Simulation summary

r2SCAN+rVV10 run on Ag2ZnSiTe4 in I-42m finished: ρ_calc = 5.78 g/cm^3, energy relative to the most stable decomposition products = 34 meV atom⁻¹, atomization energy per atom = 3.02 eV per atom
the study of a defect (r2SCAN, against HSE06's band edges) run on Ag₂C₂O₆Zn in R3̄, substitutional P impurity at the O site finished: ΔE_f of the defect at midgap under optimal growth conditions for its formation = 8.69 eV
DFT (r2SCAN) run on Li60Ta11VO60 in C2/m finished: net magnetization = 0.00 μ_B/atom
r2SCAN, against HSE06's band edges run on AsGaSZn in R3m, substitutional Li impurity at the Ga site finished: deepest defect level measured from the nearest band edge = 0.60 eV
r2SCAN+rVV10 run on LiTlTe₂ (lithium thallium telluride) in I4̄2d finished: ρ_calc = 5.76 g/cm^3, energy relative to the most stable decomposition products = 67 meV atom⁻¹, atomization energy per atom = 2.76 eV per atom
DFT (r2SCAN) run on AgHf₄N₃ (silver hafnium nitride) in R3̄m, (0001) slab finished: E_surf = 1.55 J/m²
r2SCAN+rVV10 run on orthorhombic perovskite potassium calcium trichloride(121) surface finished: E_surf = 0.41 J/m²
r2SCAN+rVV10, without spin-orbit coupling, at 300 K run on ZnCN2 in I-42d finished: electron density-of-states effective mass = 0.75 mₑ, valence-band DOS effective mass = 8.32 mₑ
r2SCAN+rVV10 run on Ba₃C₃N₃Rh in P6₃/m finished: formation energy from the elements = -0.76 eV per atom
hybrid DFT (HSE06) run on ScRhTe (scandium rhodium telluride) in F4̄3m finished: computed bandgap = 0.99 eV
DFT (r2SCAN) run on Cu₅S₇Si₂ in Cc finished: net magnetization = 0.00 μ_B/atom
r2SCAN+rVV10 run on Sr₂Pd₂Sb (strontium palladium antimonide) in C2/c, (110) slab finished: E_vac − E_F = 2.14 eV
r2SCAN+rVV10 run on Lu2CTe in P63/mmc finished: bulk modulus B_0 = 101 GPa
r2SCAN+rVV10 run on Bi3B5O12 in Pnma finished: bulk modulus B_0 = 76 GPa
DFT (r2SCAN) run on Ag-Al compound Ag₈Al₃ in C2/m, (112) slab finished: E_surf = 1.01 J/m²
DFT (r2SCAN) run on Y-Au-Zn compound Y₂Au₂Zn₁₅ in R3̄m finished: net magnetization = 0.00 μ_B/atom
DFT (r2SCAN) run on La-Ni-Sn compound LaNiSn₂ in Cmcm, (131) slab finished: molecular H₂ adsorption energy (DFT, r2SCAN) = -0.34 eV
hybrid DFT (HSE06) run on Sm₃BiO₆ (samarium bismuth oxide) in R3̄ (remark: 4f levels left out) finished: computed bandgap = 3.82 eV
r2SCAN+rVV10 run on K6HgSe4 in P63mc finished: cell volume per atom = 32.9 Å³/atom
hybrid DFT (HSE06) run on ordered CdTe₀.₅S₀.₅ in P3m1 finished: computed bandgap = 0.89 eV
hybrid DFT (HSE06) run on KInTe₂ (potassium indium telluride) in I4̄2d finished: computed smallest direct band-gap energy E_g,dir = 1.86 eV, computed band gap including spin-orbit coupling = 1.72 eV
DFT (r2SCAN) run on Mn-Fe-Cu compound Mn₃Fe₃Cu₂ in Pmmm finished: cell volume per atom = 12.6 Å³/atom
hybrid DFT (HSE06) run on CaLaMnNbO₆ in Pc finished: computed bandgap = 3.28 eV
DFT (r2SCAN) run on Fe-Ir compound Fe₅Ir₃ in Cmmm, (221) slab finished: E_vac − E_F = 4.94 eV